Calculated properties

reaction RuCp2* + O* → Ru(Cp)* + cyclo[CH(O)CHCHCHCH]* on Ru(0001) precovered with 5.0 O per nm², 1.59 nm² cell | harmonic transition-state theory on RPBE//rev-vdW-DF2 (remark: a lower path, on which other bonds change too, may exist; the barrier may be too low, as DFT didn't follow the whole path; only an estimate, as no saddle converged; may be too fast, as any rise to the separated fragments isn't counted) | log10 of the forward rate constant in s⁻¹ at 200 °C, per site at unit coverages: -10.3 | log10 of the forward rate constant in s⁻¹ at 300 °C, per site at unit coverages: -6.2 | log10 of the forward rate constant in s⁻¹ at 400 °C, per site at unit coverages: -3.3